Simulation summary

Within r2SCAN-D4//ωB97X-D3(BJ), gaseous Fe(iPr-amd)2 (name: bis(N,N'-diisopropylacetamidinato)iron) is found to have an electronic energy of the triplet relative to the quintet of 0.43 eV.

gaseous CoFCl(tmeda)⁺ (quintet, cation of: chlorofluoro(tetramethylethylenediamine)cobalt) was studied in r2SCAN-D4//ωB97X-D3(BJ), where its electronic energy of the triplet relative to the quintet equals 0.38 eV.